Calculated properties

With transition-state theory on rev-vdW-DF2//r2SCAN+rVV10, we obtain for the reaction O-H* + Ru(tmm)(CO)3 → O-Ru(CO)3(tmm·H)* (Ru(tmm)(CO)3 = tricarbonyl(trimethylenemethane)ruthenium) at a full inhibitor layer of pyridine (bound by pyridine → C5H4N* + H*; 2.0 per nm²) on amorphous MoO₃ with 4.1 × 10¹⁴ OH/cm² (model of Mo native oxide) (surface cell area 1.46 nm², p = 10 Pa) (remark: not checked against measurements; a structure isn't fully relaxed; from a constrained structure, not a true saddle; one patch of a glass that a learned potential made; with estimated vibrations) an Arrhenius activation energy of the reaction from the adsorbed state at 250 °C of 0.82 eV, a log10[k(250 °C)/s⁻¹] for the adsorbed precursor state reacting of 5.2 and a log10 of the site-normalized forward reaction rate in s⁻¹ at 250 °C, treating the reaction as irreversible of -2.1.
With transition-state theory on optB88-vdW//r2SCAN+rVV10, we obtain for the reaction O-[C3H9Si]* + Ni(dmap)2 → O-Ni(dmap)* + [C3H9Si]dmap (Ni(dmap)2 = bis(1-dimethylamino-2-propoxo)nickel) at a full inhibitor layer of (dimethylamino)trimethylsilane (bound by SiMe3(NMe2) + H* → SiC3H9* + C2H7N; 2.8 per nm²) on a-SiO₂ with an OH site density of 4.1 sites/nm² (surface cell area 1.45 nm², p = 10 Pa) (remark: not checked against measurements; a higher saddle may lie on the way; crowded by its periodic images; one patch of a glass that a learned potential made; the slab has a lower form; with estimated vibrations) an Arrhenius activation energy of the reaction from the adsorbed state at 250 °C of 2.72 eV and a log10[k(250 °C)/s⁻¹] for the adsorbed precursor state reacting of -16.4.
With transition-state theory on rev-vdW-DF2//r2SCAN+rVV10, we obtain for the reaction Ru(cymene)(chd·H)* + H2 → RuH(cymene)* + chd·H2 on hydroxylated monoclinic ZrO2(-111), with 4.5 bridging OH per nm², carrying the product of O-H* + Ru(cymene)(chd) → O-Ru(cymene)(chd·H)* (1.33 nm² cell, gas at 10 Pa) (remark: not checked against measurements; a lower path may exist) an Arrhenius activation energy of the reaction from the adsorbed state at 250 °C of 0.79 eV, a log10[k(250 °C)/s⁻¹] for the adsorbed precursor state reacting of 5.0, a log k_b (base 10, backward reaction, s⁻¹) at 250 °C of 12.8 and a log10 of the reactive sticking probability at 250 °C of -12.1.
Calculations on the reaction MoO2(acac)2 → C10H13MoO6* + H* (by C-H scission; MoO2(acac)2 = bis(acetylacetonato)dioxomolybdenum) at a full inhibitor layer of butanethiol (bound by BuSH → C4H9S* + ½ H2; 6.1 per nm²), less one molecule per cell, on bare W(110) surface (surface cell area 1.48 nm², p = 10 Pa) with transition-state theory on optB88-vdW//r2SCAN+rVV10 (remark: not checked against measurements; an unconfirmed saddle; the reference layer relaxed to a lower form; with estimated vibrations) yield an Arrhenius activation energy of the reaction from the adsorbed state at 250 °C of 1.30 eV, a log10[k(250 °C)/s⁻¹] for the adsorbed precursor state reacting of -3.8, a log k_b (base 10, backward reaction, s⁻¹) at 250 °C of 8.7 and a log10 of the reactive sticking probability at 250 °C of -12.4.
With transition-state theory on r2SCAN+rVV10, we obtain for the reaction [C6H5N]H* + Al(iBu)3 → [C6H5N]Al(iBu)2* + isobutane (Al(iBu)3 = triisobutylaluminium) at a full inhibitor layer of aniline (bound by aniline → C6H6N* + ½ H2; 2.6 per nm²) on bare Mo(110) surface (surface cell area 1.54 nm², p = 10 Pa) (remark: not checked against measurements; with estimated vibrations) an Arrhenius activation energy of the reaction from the adsorbed state at 250 °C of 0.93 eV, a log10 of the pre-exponential factor for the reaction from the adsorbed state in s⁻¹ at 250 °C of 11.9, a log10[k(250 °C)/s⁻¹] for the adsorbed precursor state reacting of 3.0, a log k_b (base 10, backward reaction, s⁻¹) at 250 °C of -3.8, an Arrhenius activation energy for desorption of the gaseous product at 250 °C of 0.53 eV and a log10 of the pre-exponential factor for product desorption in s⁻¹ at 250 °C of 16.2.
Calculations on the reaction Ru(PhEt)* + H2 → Ru(PhEt)(H2) (which leaves the surface, with the co-reactant's H-H bond parted) on amorphous Si3N4 with 4.3 NH2 and 4.3 NH per nm², carrying the product of Ru(PhEt)(Et-chd) → Ru(PhEt)* + Et-chd (surface cell area 1.16 nm², p = 10 Pa) with transition-state theory on r2SCAN+rVV10 (remark: not checked against measurements; a higher saddle may lie on the way; a lower path may exist; a spin crossing wasn't calculated; an upper limit; includes a rearrangement of the surface; its edge-sharing tetrahedra may be unusually reactive; its electronic state is in doubt; one patch of a glass that a learned potential made; the precursor's own reaction is doubtful; the reference surface relaxed to a lower form; the slab has a lower form; the surface rearranged as it relaxed) yield an Arrhenius activation energy of the reaction from the adsorbed state at 250 °C of 0.54 eV, a log10 of the pre-exponential factor for the reaction from the adsorbed state in s⁻¹ at 250 °C of 10.8 and a log10[k(250 °C)/s⁻¹] for the adsorbed precursor state reacting of 5.6.
With transition-state theory on r2SCAN+rVV10, we obtain for the reaction Ru(EtCp)2 → C14H17Ru* + H* (by C-H scission; Ru(EtCp)2 = bis(ethylcyclopentadienyl)ruthenium) at a full inhibitor layer of p-toluidine (bound by toluidine → C7H8N* + ½ H2; 4.0 per nm²), less one molecule per cell, on bare Cu(111) (1.48 nm² cell, gas at 10 Pa) (remark: not checked against measurements; an unconfirmed saddle; the inhibitors move aside, over an unknown barrier; with estimated vibrations) an Arrhenius activation energy of the reaction from the adsorbed state at 250 °C of 1.04 eV, a log10 of the pre-exponential factor for the reaction from the adsorbed state in s⁻¹ at 250 °C of 13.9, a log10[k(250 °C)/s⁻¹] for the adsorbed precursor state reacting of 3.9, a log k_b (base 10, backward reaction, s⁻¹) at 250 °C of 5.4 and a log10 of the reactive sticking probability at 250 °C of -7.5.
With transition-state theory on ωB97M-V//r2SCAN+rVV10, we obtain for the reaction [C2H5O]* + Hf(NEtMe)4 → NEtMe* + [C2H5O]Hf(NEtMe)3 (Hf(NEtMe)4 = tetrakis(ethylmethylamido)hafnium) at a full inhibitor layer of ethanol (bound by EtOH + OH* → C2H5O* + H2O; 5.9 per nm²), less one molecule per cell, on amorphous HfO2 with 6.7 OH per nm² (1.19 nm² cell, gas at 10 Pa) (remark: not checked against measurements; crowded by its periodic images; from a constrained structure, not a true saddle; one patch of a glass that a learned potential made; with estimated vibrations) an Arrhenius activation energy of the reaction from the adsorbed state at 250 °C of 1.94 eV and a log10[k(250 °C)/s⁻¹] for the adsorbed precursor state reacting of -6.7.
With transition-state theory on rev-vdW-DF2//r2SCAN+rVV10, we obtain for the reaction Mo(CO)2(NO)* + H2 → MoH(CO)2(NO)* + H* (with that H on an atom that held the fragment) on amorphous TiO2 with 4.1 OH per nm², carrying the product of O-H* + Mo(MeCp)(CO)2(NO) → O-Mo(CO)2(NO)* + MeCpH (1.46 nm² cell, gas at 10 Pa) (remark: not checked against measurements; one patch of a glass that a learned potential made; with estimated vibrations) an Arrhenius activation energy of the reaction from the adsorbed state at 250 °C of 0.88 eV, a log10[k(250 °C)/s⁻¹] for the adsorbed precursor state reacting of 5.6, a log k_b (base 10, backward reaction, s⁻¹) at 250 °C of 5.7 and a log10 of the site-normalized forward reaction rate in s⁻¹ at 250 °C, treating the reaction as irreversible of -4.1.
With transition-state theory on r2SCAN+rVV10, we obtain for the reaction Ru(tmm)(CO)3 → C7H5O3Ru* + H* (by C-H scission; Ru(tmm)(CO)3 = tricarbonyl(trimethylenemethane)ruthenium) on H-terminated Ru(0001) with one H atom in every fcc hollow (surface cell area 1.01 nm², p = 10 Pa) (remark: this method missed its lab check on sticking probabilities; another reaction may be faster; with estimated vibrations) an Arrhenius activation energy of the reaction from the adsorbed state at 250 °C of 1.94 eV, a log10 of the pre-exponential factor for the reaction from the adsorbed state in s⁻¹ at 250 °C of 12.0, a log10[k(250 °C)/s⁻¹] for the adsorbed precursor state reacting of -6.7, a log k_b (base 10, backward reaction, s⁻¹) at 250 °C of 10.1 and a log10 of the reactive sticking probability at 250 °C of -19.4.
Calculations on the reaction [C3H4F3S]* + Ru(tmm)(CO)3 → [C3H4F3S]Ru(tmm)(CO)2* + CO (Ru(tmm)(CO)3 = tricarbonyl(trimethylenemethane)ruthenium) at a full inhibitor layer of CF3C2H4SH (bound by CF3C2H4SH → C3H4SF3* + ½ H2; 5.6 per nm²) on bare TiN(100) (1.78 nm² cell, gas at 10 Pa) with transition-state theory on r2SCAN+rVV10 (remark: not checked against measurements; from a constrained structure, not a true saddle; with estimated vibrations) yield an Arrhenius activation energy of the reaction from the adsorbed state at 250 °C of 7.95 eV, a log10 of the pre-exponential factor for the reaction from the adsorbed state in s⁻¹ at 250 °C of 11.3, a log10[k(250 °C)/s⁻¹] for the adsorbed precursor state reacting of -65.3 and a log10 of the reactive sticking probability at 250 °C of -81.0.
Calculations on the reaction Mo(cht)(CO)3 → Mo(cht)(CO)2* + CO (Mo(cht)(CO)3 = tricarbonyl(cycloheptatriene)molybdenum) on OH-terminated a-WO₃ (4.1 OH/nm²) as a model for tungsten native oxide (surface cell area 1.46 nm², p = 10 Pa) with transition-state theory on optB88-vdW//r2SCAN+rVV10 (remark: r2SCAN+rVV10 missed its lab check on sticking probabilities; a structure isn't fully relaxed; one patch of a glass that a learned potential made; the path was followed in a higher electronic state) yield an Arrhenius activation energy of the reaction from the adsorbed state at 250 °C of 1.64 eV, a log10[k(250 °C)/s⁻¹] for the adsorbed precursor state reacting of -2.2, a log k_b (base 10, backward reaction, s⁻¹) at 250 °C of 9.1 and a log10 of the reactive sticking probability at 250 °C of -11.4.